Hf5TiC6 (space group C2/m) by r²SCAN → absorption cross section per unit volume of a small sphere in water from 400 to 700 nm 15 μm²/μm³, absorption cross section per unit volume of a small sphere in water from 700 to 1350 nm 6.7 μm²/μm³
Sr2In3Sn (space group Cm) by r²SCAN → absorption cross section per unit volume of a small sphere in water from 400 to 700 nm 13 μm²/μm³, absorption cross section per unit volume of a small sphere in water from 700 to 1350 nm 4.9 μm²/μm³
ZrTi2Pd (space group P4/mmm) by r²SCAN → absorption cross section per unit volume of a small sphere in water from 400 to 700 nm 15 μm²/μm³, absorption cross section per unit volume of a small sphere in water from 700 to 1350 nm 4.0 μm²/μm³
MnAl (manganese aluminum) (space group P4/nmm) by r²SCAN → absorption cross section per unit volume of a small sphere in water from 400 to 700 nm 15 μm²/μm³, absorption cross section per unit volume of a small sphere in water from 700 to 1350 nm 4.1 μm²/μm³
LaCoAl (space group P21/c) by r²SCAN → absorption cross section per unit volume of a small sphere in water from 400 to 700 nm 13 μm²/μm³, absorption cross section per unit volume of a small sphere in water from 700 to 1350 nm 5.7 μm²/μm³
Sr2GaSn3 (space group Cm) by r²SCAN → absorption cross section per unit volume of a small sphere in water from 400 to 700 nm 13 μm²/μm³, absorption cross section per unit volume of a small sphere in water from 700 to 1350 nm 4.2 μm²/μm³
Ba2Ag3In4Ge (space group P-4m2) by r²SCAN → absorption cross section per unit volume of a small sphere in water from 400 to 700 nm 21 μm²/μm³, absorption cross section per unit volume of a small sphere in water from 700 to 1350 nm 5.9 μm²/μm³
CuAuIn (space group Imma) by r²SCAN → absorption cross section per unit volume of a small sphere in water from 400 to 700 nm 16 μm²/μm³, absorption cross section per unit volume of a small sphere in water from 700 to 1350 nm 3.2 μm²/μm³
Sc2Pt4AlSi (space group Amm2) by r²SCAN → absorption cross section per unit volume of a small sphere in water from 400 to 700 nm 12 μm²/μm³, absorption cross section per unit volume of a small sphere in water from 700 to 1350 nm 5.1 μm²/μm³
La3Au2Al4 (space group C2/m) by r²SCAN → absorption cross section per unit volume of a small sphere in water from 400 to 700 nm 21 μm²/μm³, absorption cross section per unit volume of a small sphere in water from 700 to 1350 nm 5.8 μm²/μm³
YIrIn4Ga (space group P4/mmm) by r²SCAN → absorption cross section per unit volume of a small sphere in water from 400 to 700 nm 15 μm²/μm³, absorption cross section per unit volume of a small sphere in water from 700 to 1350 nm 5.1 μm²/μm³
AuP2 (space group Cmmm) by r²SCAN → absorption cross section per unit volume of a small sphere in water from 400 to 700 nm 19 μm²/μm³, absorption cross section per unit volume of a small sphere in water from 700 to 1350 nm 8.4 μm²/μm³
Ag5GaAl (space group Cmcm) by r²SCAN → absorption cross section per unit volume of a small sphere in water from 400 to 700 nm 17 μm²/μm³, absorption cross section per unit volume of a small sphere in water from 700 to 1350 nm 3.2 μm²/μm³
Y2BC2 (space group I4/mmm) by r²SCAN → absorption cross section per unit volume of a small sphere in water from 400 to 700 nm 20 μm²/μm³, absorption cross section per unit volume of a small sphere in water from 700 to 1350 nm 7.9 μm²/μm³
Sc2OsTl (space group P4/mmm) by r²SCAN → absorption cross section per unit volume of a small sphere in water from 400 to 700 nm 13 μm²/μm³, absorption cross section per unit volume of a small sphere in water from 700 to 1350 nm 4.0 μm²/μm³
YAgAuZn (space group F-43m) by r²SCAN → absorption cross section per unit volume of a small sphere in water from 400 to 700 nm 32 μm²/μm³, absorption cross section per unit volume of a small sphere in water from 700 to 1350 nm 3.7 μm²/μm³